Relaxed structures from a DFT study of interstitial N at the threading mixed (a+c) dislocation in AlN (P63mc)

They can include metastable forms and reference structures, such as a clean host or a free molecule. Learned potentials proposed many of the starting structures, and made any amorphous part.

The defect in the dipole's cell (Al336N337, charge +2, net moment 1 μB), relaxed in r2SCAN:
673
Lattice="18.421 -18.8895 1.8583 18.7425 18.8895 -2.6399 0 0 9.9566" pbc="T T T"
N 21.32 8.988 -1.517
N 22.909 11.663 -1.524
N 16.705 11.753 -1.473
Al 27.48 7.258 -1.369
N 19.836 11.703 -1.416
N 21.579 14.378 -1.265
N 15.38 14.524 -1.286
Al 13.489 9.945 -1.177
Al 25.947 9.877 -1.245
N 18.503 14.426 -1.234
Al 24.44 7.214 -1.061
Al 26.063 4.576 -1.015
Al 15.111 7.205 -1.013
Al 22.881 9.874 -0.983
Al 24.475 12.527 -0.987
N 20.404 17.102 -0.962
Al 18.262 7.216 -0.889
Al 21.372 7.204 -0.904
Al 16.653 9.921 -0.948
Al 19.789 9.896 -0.886
Al 15.134 12.647 -0.928
N 17.337 17.181 -0.944
Al 27.906 2.022 -0.784
Al 16.838 4.517 -0.809
Al 19.962 4.521 -0.772
Al 23.041 4.52 -0.834
Al 18.306 12.603 -0.786
Al 21.414 12.569 -0.808
Al 34.509 1.048 -0.655
Al 31.396 1.234 -0.669
Al 24.849 1.844 -0.67
Al 18.682 1.823 -0.588
Al 21.77 1.821 -0.606
Al 20.098 15.288 -0.559
Al 17.038 15.361 -0.561
Al 29.574 -0.517 -0.508
Al 23.579 -0.88 -0.391
Al 26.65 -0.815 -0.399
N 31.876 4.67 -0.286
Al 18.937 18.028 -0.256
Al 9.439 0.472 -0.119
Al 33.42 3.712 -0.09
Al 6.547 0.78 0.049
N 7.094 4.414 -0.026
Al 28.591 -3.497 0.062
Al 3.495 0.872 0.065
Al 13.202 -3.681 0.226
N 8.835 7.087 0.285
Al 5.429 3.542 0.381
N 29.008 4.638 0.411
N 10.401 9.898 0.427
Al 30.307 -6.142 0.463
N 10.382 4.258 0.467
N 27.45 7.242 0.511
Al 8.618 3.448 0.588
N 11.967 7.109 0.633
N 25.901 9.876 0.642
Al 11.762 -6.341 0.72
Al 7.191 6.208 0.687
N 13.517 9.946 0.742
N 7.203 -7.24 0.825
N 8.839 -4.551 0.755
Al 30.586 3.853 0.795
N 24.423 7.207 0.827
N 13.673 4.398 0.948
N 26.069 4.551 0.867
Al 29.031 6.405 0.948
N 15.125 7.19 0.9
N 22.855 9.888 0.91
N 24.418 12.559 0.903
Al 10.256 -9.002 1.005
Al 10.408 -3.555 1.02
Al 10.365 6.122 1.025
N 18.271 7.208 1.015
N 21.371 7.201 0.993
N 16.664 9.924 0.96
N 19.78 9.908 1.015
N 15.158 12.666 0.971
N 32.731 -1.483 1.059
N 27.941 1.951 1.107
N 16.854 4.492 1.1
N 19.979 4.506 1.129
N 23.054 4.506 1.06
Al 27.473 8.999 1.074
N 18.284 12.628 1.119
N 21.376 12.598 1.089
Al 8.777 -6.367 1.243
N 5.855 -4.568 1.2
N 31.407 1.419 1.221
N 24.876 1.818 1.229
Al 11.936 8.966 1.17
Al 32.482 -3.289 1.281
N 34.512 1.096 1.254
N 12.493 1.586 1.305
N 15.598 1.754 1.299
N 18.7 1.801 1.315
N 21.793 1.802 1.295
Al 25.987 6.34 1.34
Al 13.511 11.779 1.327
N 20.029 15.325 1.342
N 16.941 15.381 1.334
N 29.576 -0.555 1.351
Al 27.636 3.74 1.434
Al 13.556 6.252 1.401
Al 15.073 9.02 1.446
Al 24.41 8.979 1.395
N 7.769 -1.942 1.515
N 20.517 -0.905 1.523
N 23.606 -0.902 1.508
N 26.678 -0.85 1.498
Al 12.151 3.438 1.517
N 4.725 -1.837 1.618
N 11.174 -1.562 1.551
N 14.3 -1.01 1.623
N 17.42 -0.918 1.558
Al 16.716 6.313 1.589
Al 19.842 6.311 1.636
Al 22.932 6.304 1.557
Al 18.223 9.01 1.583
Al 21.333 8.989 1.565
Al 22.909 11.649 1.563
Al 16.695 11.716 1.601
N 18.879 18.064 1.64
N 22.324 -14.386 1.705
N 19.212 -14.328 1.726
N 19.235 -3.609 1.744
N 22.334 -3.616 1.719
Al 34.364 -0.71 1.668
Al 15.324 3.579 1.704
Al 24.62 3.628 1.655
Al 19.828 11.687 1.662
Al 15.336 14.426 1.713
Al 7.403 -3.725 1.778
N 25.463 -3.596 1.778
Al 31.329 -0.455 1.788
N 9.428 0.521 1.757
Al 18.455 3.615 1.769
Al 21.554 3.611 1.754
N 33.394 3.809 1.78
Al 21.546 14.353 1.822
N 16.154 -14.261 1.892
N 20.933 -11.682 1.866
N 24.078 -11.739 1.918
N 22.546 -9.019 1.921
N 20.934 -6.313 1.864
N 24.056 -6.324 1.894
N 16.162 -3.632 1.855
N 6.565 0.822 1.943
Al 23.372 0.915 1.935
Al 26.471 0.986 1.874
Al 29.538 1.348 1.911
Al 18.463 14.395 1.852
Al 18.845 -17.961 1.951
N 17.838 -11.637 1.974
N 19.43 -8.986 1.953
N 25.689 -9.038 2.034
N 17.841 -6.302 1.956
Al 4.408 -3.647 2.002
N 28.667 -3.495 1.978
Al 14.129 0.829 2
N 3.517 0.898 1.965
Al 17.198 0.9 1.981
Al 20.283 0.909 1.967
Al 33.043 2.036 2.042
N 16.346 -8.975 2.135
N 27.202 -6.276 2.051
N 13.137 -3.787 2.106
Al 20.376 17.077 2.118
Al 20.734 -15.288 2.213
N 14.779 -6.345 2.188
Al 19.01 -1.798 2.198
Al 22.096 -1.799 2.172
Al 25.189 -1.768 2.181
Al 28.296 -1.645 2.185
Al 11.177 0.547 2.152
Al 17.32 17.143 2.151
Al 17.673 -15.236 2.3
N 14.773 -11.606 2.26
Al 15.932 -1.825 2.272
Al 9.36 -1.311 2.302
Al 6.31 -1.001 2.295
Al 3.246 -0.92 2.346
N 5.454 3.575 2.289
Al 22.472 -12.614 2.417
N 30.391 -6.141 2.403
Al 17.737 -4.501 2.446
Al 20.805 -4.504 2.365
Al 23.916 -4.503 2.379
Al 12.868 -2.003 2.384
Al 19.378 -12.571 2.45
Al 20.981 -9.898 2.504
Al 24.097 -9.933 2.539
N 13.274 -8.986 2.462
Al 19.403 -7.195 2.517
Al 22.497 -7.212 2.479
Al 27.082 -4.436 2.502
N 8.634 3.445 2.479
Al 17.905 -9.872 2.62
Al 25.631 -7.207 2.57
N 11.723 -6.401 2.599
Al 8.179 1.623 2.64
N 30.459 3.684 2.569
N 7.218 6.223 2.596
Al 16.326 -12.526 2.651
N 11.73 -11.602 2.698
Al 27.237 -9.958 2.725
Al 16.351 -7.201 2.694
Al 14.726 -4.56 2.655
Al 2.035 1.813 2.664
Al 5.108 1.753 2.655
Al 28.778 -7.14 2.803
N 10.104 -3.837 2.796
N 28.977 6.342 2.826
Al 14.85 -9.855 2.892
N 10.206 -9.009 2.886
Al 31.986 4.627 2.855
N 10.419 6.118 2.947
Al 13.315 -7.233 3.021
Al 30.343 -4.317 2.955
Al 7.093 4.382 3.038
N 27.432 8.971 2.958
Al 13.303 -12.48 3.062
N 8.687 -6.386 3.121
Al 11.739 -4.659 3.108
N 32.215 -3.409 3.1
N 11.97 8.953 3.087
N 25.942 6.304 3.226
N 13.534 11.784 3.245
Al 11.795 -9.859 3.29
N 27.564 3.668 3.311
N 13.584 6.235 3.311
Al 8.801 7.078 3.345
N 24.378 8.965 3.285
N 12.138 3.431 3.411
N 15.091 9.018 3.358
Al 10.263 -7.274 3.484
N 34.3 -0.701 3.53
N 24.568 3.588 3.548
Al 10.421 4.298 3.55
Al 29.147 4.596 3.515
N 16.712 6.301 3.495
N 19.82 6.296 3.536
N 22.897 6.281 3.453
N 18.221 9.014 3.487
N 21.316 8.986 3.462
Al 10.362 9.883 3.483
N 16.701 11.742 3.513
N 22.896 11.658 3.453
N 7.284 -3.675 3.637
N 31.335 -0.477 3.636
N 15.301 3.558 3.61
Al 27.5 7.223 3.607
N 19.828 11.706 3.563
N 15.268 14.47 3.612
N 18.421 3.59 3.673
N 21.511 3.581 3.653
Al 11.948 7.12 3.694
Al 25.943 9.844 3.742
N 21.556 14.379 3.717
Al 8.782 -4.691 3.836
N 23.324 0.878 3.836
N 26.418 0.94 3.778
N 29.481 1.253 3.776
Al 13.491 9.935 3.806
N 18.451 14.433 3.753
N 18.859 -17.933 3.855
Al 7.216 -7.277 3.929
N 4.331 -3.601 3.895
N 14.099 0.797 3.89
N 17.16 0.866 3.879
N 20.238 0.875 3.868
N 33.032 2.071 3.911
Al 24.443 7.203 3.92
Al 32.712 -1.538 3.998
N 11.161 0.52 4.009
Al 13.656 4.448 4.007
Al 26.084 4.57 3.964
Al 15.111 7.201 3.965
Al 16.652 9.915 4.032
Al 22.877 9.869 3.996
Al 24.463 12.513 3.992
Al 15.127 12.643 4.046
N 20.385 17.105 4.017
N 17.292 17.173 4.047
N 20.751 -15.264 4.115
N 18.969 -1.831 4.097
N 22.058 -1.832 4.073
N 25.159 -1.807 4.082
N 28.266 -1.706 4.086
Al 23.045 4.518 4.144
Al 18.262 7.214 4.09
Al 21.371 7.202 4.075
Al 19.786 9.897 4.092
N 17.677 -15.203 4.193
N 15.894 -1.861 4.166
N 9.419 -1.404 4.196
N 6.287 -0.968 4.195
N 3.195 -0.876 4.245
Al 27.881 2 4.23
Al 16.837 4.516 4.17
Al 19.963 4.519 4.207
Al 18.295 12.605 4.194
Al 21.406 12.569 4.173
N 19.374 -12.551 4.345
N 22.483 -12.594 4.319
Al 5.826 -4.604 4.303
N 17.69 -4.529 4.338
N 20.771 -4.527 4.263
N 23.892 -4.527 4.283
N 12.861 -2.027 4.254
Al 31.355 1.326 4.266
Al 24.841 1.844 4.309
N 20.973 -9.892 4.402
N 24.105 -9.93 4.446
N 19.373 -7.204 4.412
N 22.484 -7.221 4.382
N 27.062 -4.472 4.41
Al 34.495 1.03 4.354
Al 12.502 1.672 4.377
Al 15.592 1.795 4.376
Al 18.681 1.822 4.391
Al 21.767 1.819 4.373
Al 16.923 15.35 4.393
Al 20.067 15.29 4.417
N 16.306 -12.498 4.535
N 17.879 -9.864 4.511
N 25.633 -7.223 4.482
N 14.654 -4.587 4.535
Al 29.62 -0.532 4.451
N 8.143 1.648 4.523
Al 17.387 -17.003 4.585
N 27.261 -9.972 4.64
N 16.3 -7.21 4.582
Al 7.728 -2.063 4.616
Al 17.417 -0.891 4.634
Al 20.498 -0.887 4.599
Al 23.58 -0.881 4.585
Al 26.655 -0.813 4.572
N 5.07 1.79 4.553
N 1.988 1.85 4.563
N 28.796 -7.167 4.719
Al 4.692 -1.87 4.7
Al 11.283 -1.225 4.724
Al 14.333 -0.952 4.691
N 31.889 4.699 4.71
Al 18.902 18.022 4.72
Al 19.254 -14.356 4.811
Al 22.345 -14.41 4.781
N 14.804 -9.853 4.777
N 30.305 -4.325 4.85
Al 19.224 -3.592 4.822
Al 22.307 -3.6 4.792
Al 25.418 -3.576 4.838
N 13.258 -12.493 4.936
Al 20.948 -11.692 4.945
N 13.241 -7.235 4.906
Al 20.924 -6.302 4.942
Al 16.172 -3.604 4.943
Al 9.438 0.45 4.892
Al 33.428 3.737 4.899
Al 16.221 -14.291 4.983
Al 24.069 -11.748 4.987
Al 19.441 -8.983 5.035
Al 22.538 -9.017 4.996
Al 17.848 -6.29 5.04
Al 24.03 -6.313 4.966
N 11.619 -4.631 4.97
Al 28.562 -3.484 5.012
Al 6.547 0.78 5.029
Al 3.494 0.872 5.045
N 7.096 4.408 4.953
Al 17.876 -11.647 5.062
Al 25.662 -9.04 5.1
Al 27.157 -6.271 5.121
N 11.745 -9.88 5.172
Al 16.375 -8.971 5.225
Al 13.183 -3.682 5.205
Al 14.804 -6.321 5.284
N 8.832 7.08 5.261
Al 14.832 -11.618 5.354
N 10.209 -7.284 5.363
Al 30.306 -6.203 5.444
Al 5.429 3.54 5.362
N 10.382 4.262 5.444
N 29.071 4.567 5.403
N 10.386 9.874 5.397
N 27.465 7.227 5.484
Al 13.316 -8.985 5.562
Al 32.014 -3.561 5.614
Al 8.624 3.445 5.572
N 11.967 7.109 5.612
N 25.913 9.881 5.625
Al 11.774 -6.381 5.708
N 8.728 -4.684 5.674
Al 30.665 3.662 5.731
Al 7.189 6.203 5.666
N 13.515 9.953 5.724
Al 11.799 -11.624 5.804
N 7.182 -7.281 5.812
N 32.665 -1.658 5.842
N 26.094 4.537 5.846
N 24.434 7.204 5.808
N 13.676 4.406 5.925
Al 29.046 6.365 5.903
N 15.125 7.195 5.879
N 16.66 9.93 5.94
N 22.86 9.886 5.888
N 24.424 12.556 5.876
Al 10.262 -9.029 5.985
Al 10.291 -3.901 6.017
N 23.061 4.506 6.038
Al 10.364 6.122 6.004
N 18.272 7.211 5.994
N 21.374 7.201 5.971
Al 27.484 8.993 6.048
N 19.782 9.907 5.992
N 15.142 12.708 5.967
N 31.23 1.85 6.066
N 27.956 1.895 6.121
N 16.856 4.497 6.078
N 19.981 4.507 6.107
Al 11.932 8.965 6.149
N 18.287 12.627 6.099
N 21.38 12.596 6.07
Al 8.754 -6.435 6.239
N 5.832 -4.578 6.186
N 24.875 1.816 6.209
N 29.634 -0.651 6.34
N 34.436 1.059 6.252
N 12.486 1.605 6.28
N 15.602 1.763 6.278
N 18.701 1.803 6.293
N 21.792 1.803 6.274
Al 26.001 6.33 6.316
Al 13.485 11.795 6.313
N 20.045 15.326 6.316
N 16.964 15.379 6.307
Al 27.663 3.7 6.41
Al 13.558 6.255 6.379
Al 15.07 9.025 6.427
Al 24.419 8.981 6.372
N 17.337 -16.972 6.483
N 7.787 -1.993 6.497
N 17.431 -0.915 6.534
N 20.518 -0.904 6.5
N 23.599 -0.901 6.485
N 26.661 -0.854 6.469
Al 12.156 3.441 6.496
Al 22.938 6.304 6.535
Al 21.337 8.989 6.543
Al 22.917 11.648 6.541
N 4.721 -1.84 6.597
N 11.307 -1.335 6.6
N 14.342 -0.995 6.592
Al 34.217 -0.791 6.593
Al 24.63 3.627 6.631
Al 16.716 6.317 6.567
Al 19.844 6.313 6.614
Al 18.222 9.014 6.561
Al 16.69 11.723 6.576
Al 19.831 11.685 6.641
N 18.886 18.067 6.616
N 22.325 -14.387 6.685
N 19.214 -14.328 6.706
N 19.235 -3.608 6.721
N 22.323 -3.616 6.696
N 25.425 -3.6 6.745
Al 15.325 3.585 6.682
Al 18.456 3.617 6.747
Al 21.557 3.613 6.731
N 20.933 -11.683 6.845
N 20.931 -6.313 6.842
Al 7.402 -3.778 6.764
N 16.171 -3.628 6.834
N 9.407 0.479 6.75
Al 29.597 1.197 6.831
N 33.384 3.824 6.783
Al 15.397 14.442 6.757
Al 18.484 14.396 6.815
Al 21.561 14.353 6.795
Al 18.843 -17.964 6.935
N 16.163 -14.251 6.869
N 24.076 -11.743 6.896
N 19.429 -8.985 6.931
N 22.543 -9.022 6.899
N 17.84 -6.301 6.934
N 24.047 -6.327 6.872
N 28.525 -3.523 6.901
N 6.556 0.814 6.917
N 3.506 0.897 6.943
Al 20.282 0.91 6.945
Al 23.37 0.916 6.914
Al 26.465 0.976 6.86
N 17.839 -11.634 6.953
N 25.682 -9.046 7.011
N 27.179 -6.291 7.034
Al 4.393 -3.648 6.98
Al 31.198 -1.319 6.979
Al 14.126 0.836 6.966
Al 17.198 0.902 6.957
Al 32.96 2.041 6.978
N 16.344 -8.969 7.113
N 13.156 -3.756 7.07
Al 22.091 -1.799 7.15
Al 11.169 0.526 7.132
Al 17.329 17.15 7.102
Al 20.381 17.078 7.092
Al 20.734 -15.289 7.193
N 14.772 -11.591 7.237
N 14.778 -6.337 7.166
Al 15.945 -1.819 7.25
Al 19.013 -1.797 7.176
Al 25.171 -1.773 7.156
Al 28.234 -1.676 7.155
Al 17.673 -15.237 7.277
N 30.326 -6.222 7.342
Al 20.8 -4.505 7.343
Al 9.467 -1.479 7.299
Al 6.332 -1.017 7.259
Al 3.239 -0.921 7.323
N 5.451 3.569 7.268
Al 19.376 -12.57 7.429
Al 22.47 -12.616 7.396
N 13.265 -8.965 7.444
Al 17.739 -4.5 7.424
Al 23.894 -4.506 7.358
N 31.427 -3.222 7.427
Al 12.904 -1.968 7.355
Al 20.979 -9.9 7.482
Al 24.093 -9.938 7.519
Al 19.401 -7.195 7.496
Al 22.492 -7.216 7.458
Al 27.001 -4.452 7.486
N 8.635 3.435 7.458
N 30.381 3.979 7.508
Al 16.323 -12.516 7.627
Al 17.903 -9.869 7.598
Al 25.615 -7.22 7.552
N 11.719 -6.328 7.585
Al 14.726 -4.549 7.624
Al 8.179 1.6 7.61
Al 5.104 1.745 7.632
Al 2.021 1.809 7.641
N 7.218 6.218 7.574
N 11.727 -11.594 7.679
Al 27.228 -9.972 7.705
Al 16.348 -7.195 7.672
Al 28.747 -7.187 7.796
Al 30.039 -4.418 7.832
N 10.177 -3.636 7.777
Al 32.023 4.736 7.81
N 28.953 6.394 7.787
N 8.838 8.912 7.762
Al 14.845 -9.84 7.868
N 10.208 -8.991 7.864
N 10.419 6.116 7.926
N 27.427 8.996 7.932
Al 13.302 -12.473 8.033
Al 13.302 -7.202 8.003
Al 7.094 4.375 8.015
N 8.709 -6.338 8.119
Al 11.732 -4.544 8.106
N 11.97 8.952 8.065
N 25.939 6.312 8.205
N 13.533 11.801 8.229
Al 11.792 -9.852 8.271
N 32.475 -3.175 8.318
N 27.535 3.673 8.275
N 13.586 6.238 8.29
Al 8.801 7.075 8.324
N 15.092 9.024 8.337
N 24.385 8.978 8.261
N 12.144 3.439 8.392
N 22.898 6.285 8.43
Al 10.277 -7.25 8.462
N 34.3 -0.688 8.506
N 24.56 3.587 8.524
Al 10.422 4.294 8.528
Al 29.026 4.695 8.533
N 16.712 6.303 8.473
N 19.821 6.298 8.514
N 18.221 9.017 8.464
Al 10.363 9.883 8.469
N 15.302 3.561 8.589
N 21.509 3.582 8.631
N 7.337 -3.696 8.65
N 31.325 -0.562 8.67
N 29.561 1.317 8.731
N 18.421 3.591 8.651
Al 11.949 7.12 8.672
N 18.835 -17.937 8.834
Al 8.926 -4.607 8.802
N 20.24 0.877 8.846
N 23.329 0.878 8.815
N 26.438 0.94 8.76
Al 7.237 -7.257 8.902
N 4.35 -3.604 8.872
N 14.098 0.802 8.862
N 17.161 0.868 8.856
N 32.995 2.053 8.868
N 28.252 -1.702 9.046
N 11.153 0.554 9.01
Al 13.659 4.451 8.986
N 20.746 -15.267 9.094
N 15.896 -1.856 9.149
N 18.97 -1.829 9.076
N 22.057 -1.831 9.052
N 25.155 -1.806 9.06
N 17.663 -15.213 9.169
N 20.772 -4.526 9.243
N 12.877 -2.016 9.234
Al 32.784 -1.458 9.172
N 9.402 -1.362 9.195
N 6.282 -0.968 9.161
N 3.197 -0.877 9.222
N 19.372 -12.555 9.324
N 22.482 -12.596 9.297
Al 5.849 -4.609 9.276
N 17.694 -4.527 9.317
N 23.89 -4.525 9.265
Al 12.507 1.683 9.346
Al 15.592 1.795 9.35
N 20.973 -9.893 9.381
N 24.105 -9.932 9.425
N 19.374 -7.203 9.391
N 22.484 -7.222 9.361
N 27.047 -4.462 9.403
N 16.305 -12.492 9.514
N 17.879 -9.862 9.489
N 25.632 -7.225 9.463
N 14.663 -4.583 9.509
N 8.133 1.662 9.504
N 5.069 1.79 9.532
N 1.989 1.851 9.54
Al 17.348 -17.019 9.552
N 16.302 -7.204 9.559
Al 7.73 -2.039 9.585
Al 11.269 -1.221 9.622
Al 17.419 -0.888 9.613
Al 20.499 -0.885 9.578
N 28.792 -7.189 9.712
N 30.173 -4.412 9.7
Al 4.696 -1.87 9.672
Al 14.332 -0.945 9.67
Al 19.247 -14.362 9.787
Al 22.343 -14.414 9.759
N 14.806 -9.829 9.753
Al 19.226 -3.59 9.802
Al 22.307 -3.598 9.773
Al 25.416 -3.572 9.829
N 13.263 -12.42 9.911
Al 20.947 -11.694 9.923
N 13.232 -7.215 9.885
Al 20.926 -6.301 9.921
Al 24.032 -6.312 9.946
Al 16.178 -3.602 9.918
Al 16.224 -14.287 9.965
Al 24.07 -11.751 9.966
Al 17.878 -11.646 10.04
Al 19.443 -8.982 10.014
Al 22.538 -9.018 9.975
Al 17.85 -6.287 10.019
N 11.617 -4.59 9.971
Al 25.664 -9.04 10.08
Al 27.164 -6.269 10.098
N 11.737 -9.852 10.151
Al 16.38 -8.961 10.203
Al 14.847 -11.586 10.333
N 10.206 -7.256 10.337
Al 14.804 -6.317 10.26
Al 13.313 -8.967 10.536
Al 11.784 -11.591 10.777
N 17.342 -16.964 11.448
